Compound, Symmetry, Case, Functional, Remark, Result
MgCdTe2, R3m, "(11-20) surface, 11.4 Å film", PBEsol, -, ionization energy 5.5 eV
In4PAs3, Pmn21, "neutral As vacancy (site 1 of 3), 32-atom cell, from the pure elements", PBEsol, doubtful, ΔEf 2.2 eV
Hf4MoC5, R-3m, -, r2SCAN, -, a-axis lattice constant 3.237 Å; cell parameter along the c axis 39.65 Å
Mg4Pt2GaGe, -, "(11-20)-oriented film, thickness t ≈ 11 Å (ordered-cell indices), Ag substitution at the outermost Mg sites", WC, -, work function 4.6 eV
Zr2ZnN, R-3m, "Hf substituting for Zr, 1 in 14", rev-vdW-DF2, doubtful: it includes the strain energy of another functional's geometry, substitution energy -0.1 eV
Rb3MgH5, I4/mcm, "Na atom occupying a Rb lattice site (8-fold site), on 1 of 12 sublattice sites", PBEsol, -, substitution energy 0.3 eV
La2NiAu2, C2/m, -, vdW-DF3-opt2, -, "near-Fermi-level density of states (DOS, window half-width ≈ 0.2 eV) 0.586 states/eV per atom"
SnPt3Se8, P2/m, "neutral Se antisite on the Pt site (site 3 of 3), supercell size: 24 atoms", HSE06+D3(BJ), -, calculated widest band gap in the vicinity of the Fermi level 0.399 eV; calculated energy separation between the highest filled and lowest empty states 0.399 eV